compound  symmetry  case  functional  remark  result
BN  F-43m  vanadium at an interstitial site, lowest-energy state along the hop path  DFT (PBEsol)  a rival form or path lies close; not checked against measurements  lowest diagonal component of the elastic dipole tensor in its principal axes, for charge state +2 and a Fermi level at the valence band edge (positive if it swells the crystal) 30.8 eV; middle eigenvalue of the elastic dipole tensor, charge state +2, EF at the valence band maximum (positive for lattice expansion) 52.1 eV; highest principal component of the elastic dipole tensor, P_max (charge state +2, Fermi level at the valence band maximum, positive for expansion of the host) 52.1 eV
β-Ga2O3  -  C–Zr defect pair (C_O–Zr_Ga), lowest-energy configuration for each charge state  r2SCAN meta-GGA  the pair may not be bound; not checked against measurements  lowest diagonal component of the elastic dipole tensor in its principal axes, for charge state +1 and a Fermi level at the valence band edge (positive if it swells the crystal) -0.8 eV; middle eigenvalue of the elastic dipole tensor, charge state +1, EF at the valence band maximum (positive for lattice expansion) 17.9 eV; highest principal component of the elastic dipole tensor, P_max (charge state +1, Fermi level at the valence band maximum, positive for expansion of the host) 18.5 eV
periclase (MgO)  -  Al–vacancy defect pair (Al_Mg–v_Mg), lowest-energy configuration for each charge state  HSE06 hybrid DFT  the supercell may bias an open shell's anisotropy; not checked against measurements  lowest diagonal component of the elastic dipole tensor in its principal axes, for charge state +1 and a Fermi level at the valence band edge (positive if it swells the crystal) -3.7 eV; middle eigenvalue of the elastic dipole tensor, charge state +1, EF at the valence band maximum (positive for lattice expansion) -2.3 eV; highest principal component of the elastic dipole tensor, P_max (charge state +1, Fermi level at the valence band maximum, positive for expansion of the host) -0.1 eV
wurtzite GaN  P6_3mc  Fe–vacancy defect pair (Fe_Ga–v_N), lowest-energy configuration for each charge state  HSE06 hybrid DFT  not checked against measurements  lowest diagonal component of the elastic dipole tensor in its principal axes, for charge state +1 and a Fermi level at the valence band edge (positive if it swells the crystal) -2.5 eV; middle eigenvalue of the elastic dipole tensor, charge state +1, EF at the valence band maximum (positive for lattice expansion) 0.2 eV; highest principal component of the elastic dipole tensor, P_max (charge state +1, Fermi level at the valence band maximum, positive for expansion of the host) 0.9 eV
HfSiO4  I41/amd  Si on Hf's site next to Si on Hf's site, in its lowest form at each charge  DD-r2SCAN  not checked against measurements  lowest eigenvalue of the elastic dipole tensor in charge state 0 (positive for lattice expansion) -48.4 eV; intermediate eigenvalue of the elastic dipole tensor in charge state 0 (positive for lattice expansion) -12.4 eV; elastic dipole tensor, max. principal value (q = 0, > 0 for expansion) 4.4 eV
hexagonal GeO2  -  C–vacancy defect pair (C_O–v_O), lowest-energy state along the hop path  r2SCAN meta-GGA  a rival form or path lies close; the supercell may bias an open shell's anisotropy; not checked against measurements  lowest eigenvalue of the elastic dipole tensor in charge state 0 (positive for lattice expansion) -4.5 eV; intermediate eigenvalue of the elastic dipole tensor in charge state 0 (positive for lattice expansion) -0.3 eV; elastic dipole tensor, max. principal value (q = 0, > 0 for expansion) 3.2 eV
4H-SiC  P63mc  O on C's site next to Ti on Si's site, in its lowest form at each charge  DD-r2SCAN  the spin is unsure; not checked against measurements  lowest eigenvalue of the elastic dipole tensor in charge state 0 (positive for lattice expansion) 0.3 eV; intermediate eigenvalue of the elastic dipole tensor in charge state 0 (positive for lattice expansion) 2.2 eV; elastic dipole tensor, max. principal value (q = 0, > 0 for expansion) 23.7 eV
ordered Hf0.5Zr0.5O2  Pc  Sc–W defect pair (Sc_Hf–W_Hf), ordered alloy, ground-state structure in each charge state  r2SCAN meta-GGA  the supercell may bias an open shell's anisotropy; not checked against measurements  lowest diagonal component of the elastic dipole tensor in its principal axes, for charge state -1 and a Fermi level at the valence band edge (positive if it swells the crystal) -4.6 eV; middle eigenvalue of the elastic dipole tensor, charge state -1, EF at the valence band maximum (positive for lattice expansion) -1.0 eV; highest principal component of the elastic dipole tensor, P_max (charge state -1, Fermi level at the valence band maximum, positive for expansion of the host) -0.1 eV
baddeleyite-type HfO2  -  La–Li defect pair (La_Hf–Li_i), lowest-energy configuration for each charge state  DD-r2SCAN  the supercell may bias an open shell's anisotropy; not checked against measurements  lowest diagonal component of the elastic dipole tensor in its principal axes, for charge state +1 and a Fermi level at the valence band edge (positive if it swells the crystal) 17.5 eV; middle eigenvalue of the elastic dipole tensor, charge state +1, EF at the valence band maximum (positive for lattice expansion) 27.4 eV; highest principal component of the elastic dipole tensor, P_max (charge state +1, Fermi level at the valence band maximum, positive for expansion of the host) 35.0 eV
C  Fd-3m  B–S defect pair (B_C–S_C), lowest-energy configuration for each charge state  r2SCAN meta-GGA  -  lowest diagonal component of the elastic dipole tensor in its principal axes, for charge state -1 and a Fermi level at the valence band edge (positive if it swells the crystal) 4.5 eV; middle eigenvalue of the elastic dipole tensor, charge state -1, EF at the valence band maximum (positive for lattice expansion) 17.6 eV; highest principal component of the elastic dipole tensor, P_max (charge state -1, Fermi level at the valence band maximum, positive for expansion of the host) 66.1 eV
theta-Al2O3  -  Mg–Si defect pair (Mg_Al–Si_Al), lowest-energy configuration for each charge state  HSEsol  the pair may not be bound; not checked against measurements  lowest diagonal component of the elastic dipole tensor in its principal axes, for charge state -2 and a Fermi level at the valence band edge (positive if it swells the crystal) 4.2 eV; middle eigenvalue of the elastic dipole tensor, charge state -2, EF at the valence band maximum (positive for lattice expansion) 12.1 eV; highest principal component of the elastic dipole tensor, P_max (charge state -2, Fermi level at the valence band maximum, positive for expansion of the host) 20.8 eV
monoclinic ZrO2  -  Cl–Sr defect pair (Cl_O–Sr_Zr), lowest-energy configuration for each charge state  DD-r2SCAN  the supercell may bias an open shell's anisotropy; unreliable, as a carrier is only weakly bound; not checked against measurements  lowest diagonal component of the elastic dipole tensor in its principal axes, for charge state -2 and a Fermi level at the valence band edge (positive if it swells the crystal) 13.4 eV; middle eigenvalue of the elastic dipole tensor, charge state -2, EF at the valence band maximum (positive for lattice expansion) 29.5 eV; highest principal component of the elastic dipole tensor, P_max (charge state -2, Fermi level at the valence band maximum, positive for expansion of the host) 38.2 eV
α-quartz SiO2  P3_221  Mg–Mg defect pair (Mg_Si–Mg_Si), lowest-energy configuration for each charge state  HSEsol  depends on the cell's size; not checked against measurements  lowest eigenvalue of the elastic dipole tensor in charge state 0 (positive for lattice expansion) -2.8 eV; intermediate eigenvalue of the elastic dipole tensor in charge state 0 (positive for lattice expansion) 4.1 eV; elastic dipole tensor, max. principal value (q = 0, > 0 for expansion) 11.5 eV
c-BAs  -  B-site Sc (Sc_B), lowest-energy configuration for each charge state  DD-r2SCAN  not checked against measurements  lowest diagonal component of the elastic dipole tensor in its principal axes, for charge state +1 and a Fermi level at the valence band edge (positive if it swells the crystal) 7.9 eV; middle eigenvalue of the elastic dipole tensor, charge state +1, EF at the valence band maximum (positive for lattice expansion) 23.8 eV; highest principal component of the elastic dipole tensor, P_max (charge state +1, Fermi level at the valence band maximum, positive for expansion of the host) 23.8 eV
wurtzite AlN  -  S–S defect pair (S_N–S_N), lowest-energy configuration for each charge state  r2SCAN meta-GGA  not checked against measurements  lowest diagonal component of the elastic dipole tensor in its principal axes, for charge state -1 and a Fermi level at the valence band edge (positive if it swells the crystal) 40.2 eV; middle eigenvalue of the elastic dipole tensor, charge state -1, EF at the valence band maximum (positive for lattice expansion) 40.5 eV; highest principal component of the elastic dipole tensor, P_max (charge state -1, Fermi level at the valence band maximum, positive for expansion of the host) 45.4 eV
cassiterite (SnO2)  -  O-site S (S_O), lowest-energy configuration for each charge state  HSE06 hybrid DFT  not checked against measurements  lowest eigenvalue of the elastic dipole tensor in charge state 0 (positive for lattice expansion) 5.2 eV; intermediate eigenvalue of the elastic dipole tensor in charge state 0 (positive for lattice expansion) 18.0 eV; elastic dipole tensor, max. principal value (q = 0, > 0 for expansion) 27.7 eV
Si-I  -  Pt–H defect pair (Pt_Si–H_i), lowest-energy configuration for each charge state  HSE06 hybrid DFT  the spin is unsure  lowest diagonal component of the elastic dipole tensor in its principal axes, for charge state -1 and a Fermi level at the valence band edge (positive if it swells the crystal) -8.0 eV; middle eigenvalue of the elastic dipole tensor, charge state -1, EF at the valence band maximum (positive for lattice expansion) 0.8 eV; highest principal component of the elastic dipole tensor, P_max (charge state -1, Fermi level at the valence band maximum, positive for expansion of the host) 8.2 eV
zinc-blende GaAs  F-43m  As on Ga's site next to Te on As's site, in its lowest form at each charge  DD-r2SCAN  -  lowest eigenvalue of the elastic dipole tensor in charge state 0 (positive for lattice expansion) 8.7 eV; intermediate eigenvalue of the elastic dipole tensor in charge state 0 (positive for lattice expansion) 8.7 eV; elastic dipole tensor, max. principal value (q = 0, > 0 for expansion) 9.3 eV
cubic CdTe  -  As–H defect pair (As_Te–H_i), lowest-energy configuration for each charge state  DD-r2SCAN  not checked against measurements  lowest eigenvalue of the elastic dipole tensor in charge state 0 (positive for lattice expansion) 0.1 eV; intermediate eigenvalue of the elastic dipole tensor in charge state 0 (positive for lattice expansion) 0.1 eV; elastic dipole tensor, max. principal value (q = 0, > 0 for expansion) 0.7 eV
cubic Y2O3  -  Al–Al defect pair (Al_Y–Al_Y), lowest-energy configuration for each charge state  DD-r2SCAN  the supercell may bias an open shell's anisotropy; unreliable, as a carrier is only weakly bound; not checked against measurements  lowest diagonal component of the elastic dipole tensor in its principal axes, for charge state -1 and a Fermi level at the valence band edge (positive if it swells the crystal) -26.4 eV; middle eigenvalue of the elastic dipole tensor, charge state -1, EF at the valence band maximum (positive for lattice expansion) -19.7 eV; highest principal component of the elastic dipole tensor, P_max (charge state -1, Fermi level at the valence band maximum, positive for expansion of the host) -13.1 eV
zincblende ZnSe  F-43m  Al–vacancy defect pair (Al_Zn–v_Zn), lowest-energy configuration for each charge state  DD-r2SCAN  not checked against measurements  lowest diagonal component of the elastic dipole tensor in its principal axes, for charge state -1 and a Fermi level at the valence band edge (positive if it swells the crystal) -5.2 eV; middle eigenvalue of the elastic dipole tensor, charge state -1, EF at the valence band maximum (positive for lattice expansion) -5.1 eV; highest principal component of the elastic dipole tensor, P_max (charge state -1, Fermi level at the valence band maximum, positive for expansion of the host) -4.5 eV
alpha-Ge  -  In–N defect pair (In_Ge–N_Ge), lowest-energy configuration for each charge state  r2SCAN meta-GGA  -  lowest diagonal component of the elastic dipole tensor in its principal axes, for charge state -1 and a Fermi level at the valence band edge (positive if it swells the crystal) -6.3 eV; middle eigenvalue of the elastic dipole tensor, charge state -1, EF at the valence band maximum (positive for lattice expansion) -4.2 eV; highest principal component of the elastic dipole tensor, P_max (charge state -1, Fermi level at the valence band maximum, positive for expansion of the host) -4.2 eV
CuAu-type In0.5Ga0.5As  -  Ga-site Re (Re_Ga), ordered alloy, ground-state structure in each charge state  DD-r2SCAN  not checked against measurements  lowest diagonal component of the elastic dipole tensor in its principal axes, for charge state +1 and a Fermi level at the valence band edge (positive if it swells the crystal) -1.2 eV; middle eigenvalue of the elastic dipole tensor, charge state +1, EF at the valence band maximum (positive for lattice expansion) 1.1 eV; highest principal component of the elastic dipole tensor, P_max (charge state +1, Fermi level at the valence band maximum, positive for expansion of the host) 1.1 eV
c-In2O3  -  N–Zr defect pair (N_O–Zr_In), lowest-energy configuration for each charge state  DD-r2SCAN  not checked against measurements  lowest eigenvalue of the elastic dipole tensor in charge state 0 (positive for lattice expansion) 1.1 eV; intermediate eigenvalue of the elastic dipole tensor in charge state 0 (positive for lattice expansion) 1.3 eV; elastic dipole tensor, max. principal value (q = 0, > 0 for expansion) 2.6 eV
fcc Au  -  Mo–vacancy defect pair (Mo_Au–v_Au), lowest-energy state along the hop path  r2SCAN meta-GGA  the same calculation in PBEsol missed its lab check  P_min, lowest principal value of the elastic dipole tensor Pij (P > 0 for expansion) -7.6 eV; second-largest principal component of the elastic dipole tensor (positive if the defect expands the lattice) -7.2 eV; maximum eigenvalue of the elastic dipole tensor Pij (positive = expansive) -7.2 eV
Si2N2O  Cmc21  C on N's site next to C on N's site, in its lowest form at each charge  r2SCAN meta-GGA  not checked against measurements  lowest diagonal component of the elastic dipole tensor in its principal axes, for charge state +2 and a Fermi level at the valence band edge (positive if it swells the crystal) -9.3 eV; middle eigenvalue of the elastic dipole tensor, charge state +2, EF at the valence band maximum (positive for lattice expansion) 1.9 eV; highest principal component of the elastic dipole tensor, P_max (charge state +2, Fermi level at the valence band maximum, positive for expansion of the host) 18.4 eV
bcc Ta  -  Ge–vacancy defect pair (Ge_Ta–v_Ta), lowest-energy state along the hop path  DFT (PBEsol)  this method missed its lab check  P_min, lowest principal value of the elastic dipole tensor Pij (P > 0 for expansion) -14.9 eV; second-largest principal component of the elastic dipole tensor (positive if the defect expands the lattice) -14.9 eV; maximum eigenvalue of the elastic dipole tensor Pij (positive = expansive) -13.9 eV